Compound, Symmetry, Functional, Calculated direct gap Eg^dir [eV]
Li2CuP2O7, C2/c, HSE06, 4.44
TlNpH2Br8, P-1, HSE06, 1.73